DFT results

Compound; Symmetry; System; Method; Substitution energy [eV]
In3Ga2Al3As8; Cm; B substituting for Al (site 1 of 3), 1 in 9; r²SCAN; 2.10